Computed values

We ran DFT-HSE06 on Ca2 F1 H3 (#26) and found that its avg. distance from H to its 3 NNs is 2.389 Å.